DFT results

formula; symmetry; method; result
CoNi4; C2/m; PET-OMat-S (machine-learned potential); "Hill-averaged shear modulus GH 97.99 GPa; Hill Young's modulus EH 252.4 GPa; Poisson's ratio νH in the Hill approximation 0.288; isotropic aggregate VP 6.029 km/s; S-wave velocity of the polycrystalline material 3.289 km/s; ΘD (elastic) 494.6 K"
Mg3S2Te; P31m; PET-MAD-S 1.6 (machine-learned potential); "Hill-averaged shear modulus GH 17.61 GPa; Hill Young's modulus EH 47.15 GPa; elastic stiffness constant C11 75.13 GPa; elastic stiffness constant C12 38.56 GPa; elastic stiffness constant C13 34.02 GPa; elastic stiffness constant C33 75.09 GPa"